Simulation summary

r2SCAN predicts that CuIn [#166] (remark: doubtful: it includes the strain energy of another functional's geometry) has an energy per atom referenced to the P3m1 structure of -47.56 meV per atom.
r2SCAN gives ReRu [#221] (remark: doubtful: it includes the strain energy of another functional's geometry) an energy per atom referenced to the P3m1 structure of 608.4 meV per atom.
PBE gives 4H-SiC [P63mc] (started as P63mc) an energy per atom referenced to the P3m1 structure of -0.82 meV per atom.
vdW-DF-cx predicts that 4H-zinc sulfide (remark: doubtful: it includes the strain energy of another functional's geometry) has an energy per atom referenced to the P3m1 structure of 0.96 meV per atom.
PBE+D3 gives Mg3ZnO4 [R-3m] (remark: doubtful: it includes the strain energy of another functional's geometry) an energy per atom referenced to the P3m1 structure of -65.97 meV per atom.
PBE predicts that SnGe [#216] has an energy per atom referenced to the P3m1 structure of -45.62 meV per atom.
MACE-MPA-0+D3(BJ) (machine-learned potential) predicts that Al2PAs [P-4m2] has an energy per atom referenced to the P3m1 structure of -4.57 meV per atom.
PET-OMAD-S (machine-learned potential) gives AgSn [#194] an energy per atom referenced to the P3m1 structure of -62.04 meV per atom.